Simulation summary

Calculations on TiPdS<sub>2</sub> in No. 12 with PET-OMat, harmonic, on a structure that the potential relaxed and DFT didn't yield a lowest zone-center optical phonon frequency (MLIP, imaginary shown as negative) of 8 cm⁻¹, a highest Γ-point phonon frequency without LO-TO splitting (machine-learning potential) of 407 cm⁻¹, a lowest vibrational wavenumber among modes that double the unit cell (machine-learned force field, negative when imaginary) of 4 cm⁻¹, an imaginary soft-mode frequency from an ML potential (most negative value, 0 if none) of 0 cm⁻¹, a maximum phonon frequency (machine-learning potential) of 407 cm⁻¹ and a mean phonon frequency ⟨ω⟩ (MLIP) of 195 cm⁻¹.
Calculations on HfScLaO<sub>5</sub> in No. 62 with PET-MAD, harmonic, on a structure that the potential relaxed and DFT didn't yield a lowest zone-center optical phonon frequency (MLIP, imaginary shown as negative) of 49 cm⁻¹, a highest Γ-point phonon frequency without LO-TO splitting (machine-learning potential) of 728 cm⁻¹, a lowest vibrational wavenumber among modes that double the unit cell (machine-learned force field, negative when imaginary) of 38 cm⁻¹, an imaginary soft-mode frequency from an ML potential (most negative value, 0 if none) of 0 cm⁻¹, a maximum phonon frequency (machine-learning potential) of 743 cm⁻¹ and a mean phonon frequency ⟨ω⟩ (MLIP) of 330 cm⁻¹.
With PET-MAD, harmonic, on a structure that the potential relaxed and DFT didn't, we obtain for Ti<sub>2</sub>Si<sub>5</sub> in No. 115 a lowest zone-center optical phonon frequency (MLIP, imaginary shown as negative) of 14 cm⁻¹, a highest Γ-point phonon frequency without LO-TO splitting (machine-learning potential) of 563 cm⁻¹, a lowest vibrational wavenumber among modes that double the unit cell (machine-learned force field, negative when imaginary) of 6 cm⁻¹, an imaginary soft-mode frequency from an ML potential (most negative value, 0 if none) of 0 cm⁻¹, a maximum phonon frequency (machine-learning potential) of 563 cm⁻¹ and a mean phonon frequency ⟨ω⟩ (MLIP) of 290 cm⁻¹.
With a learned potential, harmonic, on a structure that the potential relaxed and DFT didn't, we obtain for Nb<sub>5</sub>B<sub>3</sub> in No. 38 a lowest zone-center optical phonon frequency (MLIP, imaginary shown as negative) of 33 cm⁻¹, a highest Γ-point phonon frequency without LO-TO splitting (machine-learning potential) of 660 cm⁻¹, a lowest vibrational wavenumber among modes that double the unit cell (machine-learned force field, negative when imaginary) of 16 cm⁻¹, an imaginary soft-mode frequency from an ML potential (most negative value, 0 if none) of 0 cm⁻¹, a maximum phonon frequency (machine-learning potential) of 660 cm⁻¹ and a mean phonon frequency ⟨ω⟩ (MLIP) of 334 cm⁻¹.
With PET-OMat, harmonic, on a structure that the potential relaxed and DFT didn't, we obtain for NiCr2ZrO6 in P2/c a lowest zone-center optical phonon frequency (MLIP, imaginary shown as negative) of 22 cm⁻¹, a highest Γ-point phonon frequency without LO-TO splitting (machine-learning potential) of 653 cm⁻¹, a lowest vibrational wavenumber among modes that double the unit cell (machine-learned force field, negative when imaginary) of -9 cm⁻¹ and a maximum phonon frequency (machine-learning potential) of 706 cm⁻¹.
Calculations on Zn<sub>3</sub>CaS<sub>4</sub> in No. 31 with PET-MAD, harmonic, on a structure that the potential relaxed and DFT didn't yield a lowest zone-center optical phonon frequency (MLIP, imaginary shown as negative) of 48 cm⁻¹, a highest Γ-point phonon frequency without LO-TO splitting (machine-learning potential) of 368 cm⁻¹, a lowest vibrational wavenumber among modes that double the unit cell (machine-learned force field, negative when imaginary) of 24 cm⁻¹, an imaginary soft-mode frequency from an ML potential (most negative value, 0 if none) of 0 cm⁻¹, a maximum phonon frequency (machine-learning potential) of 379 cm⁻¹ and a mean phonon frequency ⟨ω⟩ (MLIP) of 206 cm⁻¹.
Calculations on YGe<sub>3</sub>N<sub>5</sub> in No. 14 with PET-MAD, harmonic, on a structure that the potential relaxed and DFT didn't yield a lowest zone-center optical phonon frequency (MLIP, imaginary shown as negative) of 79 cm⁻¹, a highest Γ-point phonon frequency without LO-TO splitting (machine-learning potential) of 932 cm⁻¹, a lowest vibrational wavenumber among modes that double the unit cell (machine-learned force field, negative when imaginary) of 25 cm⁻¹, an imaginary soft-mode frequency from an ML potential (most negative value, 0 if none) of 0 cm⁻¹, a maximum phonon frequency (machine-learning potential) of 943 cm⁻¹ and a mean phonon frequency ⟨ω⟩ (MLIP) of 430 cm⁻¹.
Calculations on Bi2CuAlS5 in Cmc21 with PET-MAD, harmonic, on a structure that the potential relaxed and DFT didn't yield a lowest zone-center optical phonon frequency (MLIP, imaginary shown as negative) of 8 cm⁻¹, a highest Γ-point phonon frequency without LO-TO splitting (machine-learning potential) of 479 cm⁻¹, a lowest vibrational wavenumber among modes that double the unit cell (machine-learned force field, negative when imaginary) of 4 cm⁻¹, an imaginary soft-mode frequency from an ML potential (most negative value, 0 if none) of 0 cm⁻¹, a maximum phonon frequency (machine-learning potential) of 479 cm⁻¹ and a mean phonon frequency ⟨ω⟩ (MLIP) of 190 cm⁻¹.
With PET-OMat, harmonic, on a structure that the potential relaxed and DFT didn't, we obtain for ZnNbF6 in Pnma a lowest zone-center optical phonon frequency (MLIP, imaginary shown as negative) of 59 cm⁻¹, a highest Γ-point phonon frequency without LO-TO splitting (machine-learning potential) of 598 cm⁻¹, a lowest vibrational wavenumber among modes that double the unit cell (machine-learned force field, negative when imaginary) of 35 cm⁻¹, an imaginary soft-mode frequency from an ML potential (most negative value, 0 if none) of 0 cm⁻¹, a maximum phonon frequency (machine-learning potential) of 598 cm⁻¹ and a mean phonon frequency ⟨ω⟩ (MLIP) of 268 cm⁻¹.
Calculations on TcNiSi2 in Ibam with PET-MAD, harmonic, on a structure that the potential relaxed and DFT didn't yield a lowest zone-center optical phonon frequency (MLIP, imaginary shown as negative) of 63 cm⁻¹, a highest Γ-point phonon frequency without LO-TO splitting (machine-learning potential) of 433 cm⁻¹, a lowest vibrational wavenumber among modes that double the unit cell (machine-learned force field, negative when imaginary) of 36 cm⁻¹, an imaginary soft-mode frequency from an ML potential (most negative value, 0 if none) of 0 cm⁻¹, a maximum phonon frequency (machine-learning potential) of 455 cm⁻¹ and a mean phonon frequency ⟨ω⟩ (MLIP) of 256 cm⁻¹.
Calculations on Nb5CuB3 in Cmcm with PET-MAD, harmonic, on a structure that the potential relaxed and DFT didn't yield a lowest zone-center optical phonon frequency (MLIP, imaginary shown as negative) of 31 cm⁻¹, a highest Γ-point phonon frequency without LO-TO splitting (machine-learning potential) of 659 cm⁻¹, a lowest vibrational wavenumber among modes that double the unit cell (machine-learned force field, negative when imaginary) of 12 cm⁻¹, an imaginary soft-mode frequency from an ML potential (most negative value, 0 if none) of 0 cm⁻¹, a maximum phonon frequency (machine-learning potential) of 659 cm⁻¹ and a mean phonon frequency ⟨ω⟩ (MLIP) of 305 cm⁻¹.
Calculations on Sr2MgAlN3 in P-1 with PET-MAD, harmonic, on a structure that the potential relaxed and DFT didn't yield a lowest zone-center optical phonon frequency (MLIP, imaginary shown as negative) of 84 cm⁻¹, a highest Γ-point phonon frequency without LO-TO splitting (machine-learning potential) of 707 cm⁻¹, a lowest vibrational wavenumber among modes that double the unit cell (machine-learned force field, negative when imaginary) of 57 cm⁻¹, an imaginary soft-mode frequency from an ML potential (most negative value, 0 if none) of 0 cm⁻¹, a maximum phonon frequency (machine-learning potential) of 745 cm⁻¹ and a mean phonon frequency ⟨ω⟩ (MLIP) of 339 cm⁻¹.